Compound & Space group & Case & Theory & Remark & Relative energy vs. the R3m ordering with 43% heteroatomic pairs [meV per atom] \\
\hline
Al$_2$Ga$_2$BP$_5$ & R3m, No. 160 & R3m ordered phase, 0% dissimilar pairs & GFN1-xTB (tight binding) & doubtful: it includes the strain energy of another functional's geometry & 19.11 \\
Hg$_3$Zn$_4$Te$_7$ & R3m, No. 160 & R3m ordered phase, 14% dissimilar pairs & Stillinger-Weber (force field) & - & -0.069 \\
MgHg$_2$Zn$_2$Te$_5$ & R3m, No. 160 & R3m ordered phase, 36% dissimilar pairs & PBEsol & - & 0.111 \\
Ta$_2$Nb$_2$SiC$_2$ & R3m, No. 160 & R3m ordered phase, 29% dissimilar pairs & PET-MAD-S 1.6 (machine-learned potential) & - & -1.819 \\